r2SCAN+rVV10//rev-vdW-DF2 predicts that the surface dissociation step CH2NH* + * → CHNH* + H* on N/Ti-terminated TiN(100) (remark: not checked against measurements) has a surface reaction energy ΔE, each adsorbate in its own cell of 0.48 eV.
optB88-vdW//rev-vdW-DF2 gives RhF6* + AlH3* → RhF5* + AlH3F* on Rh(111) (remark: this method puts whole depositions too far uphill) a surface reaction energy ΔE, each adsorbate in its own cell of -3.34 eV.
optB88-vdW//rev-vdW-DF2 gives Cl loss from cyclic CH(SiCl2)CHCHCHCH* to cyclic CH(SiCl)CHCHCHCH* and adsorbed Cl on Si-terminated NbSi2(10-12) (remark: not checked against measurements) a surface reaction energy ΔE, each adsorbate in its own cell of -0.24 eV.
RPBE//rev-vdW-DF2 gives MoO2(HCl)(NH2)Cl* dissociation to MoO2(NH2)Cl* + HCl* on β-Mo2N(001) (Mo/N termination) (remark: this method puts whole depositions too far uphill) a surface reaction energy ΔE, each adsorbate in its own cell of 0.03 eV.
rev-vdW-DF2//r2SCAN+rVV10 predicts that the reaction EtOH → OEt* + H* (by O-H scission, opening one of the surface's Si-N bonds; EtOH = ethanol) on β-Si3N4(0001) with 6.0 OH/nm² and 6.0 NH/nm² (1.50 nm² surface unit cell) (remark: not checked against measurements; the slab has a lower form) has an adsorbed-product state energy with respect to the isolated reactants of 0.47 eV.
PBE0-D3(BJ) on r2SCAN+rVV10 geometries predicts that the reaction Si-N + HF → Si-F + H-N of one molecule with one Si-N bond in silicon-rich hydrogenated amorphous silicon nitride (SiN:H) with 13% H (modelled as Si52N56H16) (at one 1.79 Å bond picked for a low product, with the attacked Si bonded to 3 N and 1 Si, and the leaving N to 3 Si at angles of 111° and 128° to the bond) (remark: the same calculation in r2SCAN+rVV10 missed its lab check on reaction energies; the glass is a bond-switching model) has a reaction energy relative to the gas-phase molecule and the pristine glass (negative = exothermic) of -1.83 eV.
rev-vdW-DF2 gives SiH2OC(CH3)(CHC(CH3)(O))* → SiHOC(CH3)(CHC(CH3)(O))* + H* on Si-terminated NiSi2(111) (remark: not checked against measurements) a surface reaction energy ΔE, each adsorbate in its own cell of -0.16 eV.
r2SCAN+rVV10//rev-vdW-DF2 predicts that MoOCl4* + Al* → MoOCl3* + AlCl* on Mo(321) (remark: this method puts whole depositions too far uphill) has a surface reaction energy ΔE, each adsorbate in its own cell of -1.29 eV.
RPBE//rev-vdW-DF2 gives scission of CHCHCHCHCHCH* into CHCHCHCHCHC* and H* on γ-TiAl(110) terminated by Al (remark: not checked against measurements) a surface reaction energy ΔE, each adsorbate in its own cell of -0.53 eV.
r2SCAN+rVV10 gives the reaction Si-CH3 + H2 → Si-H + CH4 of one molecule with one Si-CH3 bond in methylated silica glass (SiCOH) with equal numbers of methyl groups and Si atoms (simulation cell Si22C22O33H66) (one typical bond, r = 1.84 Å, θ(Si–C–X) = 111°/111°/111°, nearest neighbors of attacked Si: 3 O and 1 C, of leaving C: 3 H and 1 Si) (remark: this method missed its lab check on reaction energies; the glass is a bond-switching model) an overall reaction energy from the separated molecule and glass to the reacted glass and gaseous by-product (negative if exothermic) of -0.03 eV.
optB88-vdW//rev-vdW-DF2 gives the reaction Ru(acac)(CO)2* → Ru(acac)(CO)* + CO* on Ru(0001) (acac: acetylacetonate) (remark: this method puts whole depositions too far uphill) a surface reaction energy ΔE, each adsorbate in its own cell of -0.04 eV.
RPBE//rev-vdW-DF2 gives the elementary step *Al(CH3CH(CH2)CH3)(Me-amd) → *Al(Me-amd) + *CH3CH(CH2)CH3 over Al/Sc-terminated Al3Sc(111) (Me-amd: N,N'-dimethylacetamidinate) (remark: this method puts whole depositions too far uphill) a surface reaction energy ΔE, each adsorbate in its own cell of 0.43 eV.
r2SCAN+rVV10//rev-vdW-DF2 predicts that the surface dissociation step CH3C(CH2)NCCHN* + * → CH3C(CH)NCCHN* + H* on Al/Co-terminated CoAl(110) (remark: not checked against measurements; the energy of spin polarization is rev-vdW-DF2's; the slab's lower magnetic state isn't used) has a surface reaction energy ΔE, each adsorbate in its own cell of -0.44 eV.
r2SCAN+rVV10//rev-vdW-DF2 predicts that H transfer from adsorbed SiHCl3 to the Mo/Si-terminated tetragonal MoSi2(110) surface to give SiCl3* and H* (remark: not checked against measurements) has a surface reaction energy ΔE, each adsorbate in its own cell of 0.17 eV.
rev-vdW-DF2//r2SCAN+rVV10 gives the ligand transfer F* + Hacac → acac* + HF, which hands acac to a top Al atom (originally bonded to 6 F) on α-AlF3(01-12) at its sixfold-coordinated site (surface unit cell of 1.92 nm²) (remark: not checked against measurements; the product has a lower form) a reaction energy ΔE = E(separated products) − E(separated reactants) of -0.54 eV and a ΔE_des of the gaseous product of 1.44 eV.
RPBE//rev-vdW-DF2 predicts that the reaction Al(CH3CH(CH2)CH3)2(Cp)* → Al(CH3CH(CH2)CH3)2* + (Cp)* on Al-terminated Al3Ta(110) (remark: this method puts whole depositions too far uphill) has a surface reaction energy ΔE, each adsorbate in its own cell of -0.86 eV.
optB88-vdW//rev-vdW-DF2 predicts that the reaction cyclo[C(CH)CHCHCHCH]* + O* → cyclo[C(C)CHCHCHCH]* + OH* on Ir(211) (remark: not checked against measurements) has a surface reaction energy ΔE, each adsorbate in its own cell of -0.13 eV.
r2SCAN+rVV10//rev-vdW-DF2 gives SiCl2OC(CH3)(CHC(CH3)(O))* → SiClOC(CH3)(CHC(CH3)(O))* + Cl* on Si-terminated CoSi2(111) (remark: not checked against measurements) a surface reaction energy ΔE, each adsorbate in its own cell of 0.01 eV.
r2SCAN on r2SCAN+rVV10 geometries gives the reaction Si-CH3 + HBr → Si-Br + CH4 of one molecule with one Si-CH3 bond in organosilicate glass (SiCOH) with two methyl groups to three Si (modelled as Si27C18O45H54) (mean over 3 typical bonds) (remark: the same calculation in r2SCAN+rVV10 missed its lab check on reaction energies; the glass is a bond-switching model) an overall reaction energy from the separated molecule and glass to the reacted glass and gaseous by-product (negative if exothermic) of -0.95 eV.
RPBE//rev-vdW-DF2 predicts that the reaction CH2NH2* → CHNH2* + H* on Al-terminated Al3Ti(110) (remark: not checked against measurements) has a surface reaction energy ΔE, each adsorbate in its own cell of 1.03 eV.
r2SCAN+rVV10 predicts that the reaction aniline → NHPh* + H* (by N-H scission) on bare WC(0001), ending in W (0.88 nm² cell) (remark: not checked against measurements) has an adsorbed-product state energy with respect to the isolated reactants of -3.46 eV.
rev-vdW-DF2 predicts that the Al–I scission reaction Al(C5H7O2)I2* → Al(C5H7O2)I* + I* (C5H7O2 = acac) on Al/Ni-terminated NiAl(110) (acac: acetylacetonate) (remark: this method puts whole depositions too far uphill) has a surface reaction energy ΔE, each adsorbate in its own cell of -0.93 eV.
RPBE//rev-vdW-DF2 gives the dissociation of adsorbed RuCl(CO)3 into adsorbed Ru(CO)3 and adsorbed Cl on the Ru/Si-terminated (110) surface of CsCl-type RuSi (remark: this method puts whole depositions too far uphill) a surface reaction energy ΔE, each adsorbate in its own cell of -0.03 eV.
optB88-vdW//r2SCAN+rVV10 predicts that the reaction MoF6 → MoF5* + F* on bare Cu(111) (0.88 nm² cell) (remark: not checked against measurements) has an adsorbed-product state energy with respect to the isolated reactants of 0.05 eV.